La<sub>4</sub>Ce<sub>3</sub>YN<sub>8</sub> (R-3m)
functional: DFT (r2SCAN)
local magnetic moment on Ce: 0.44 μ_B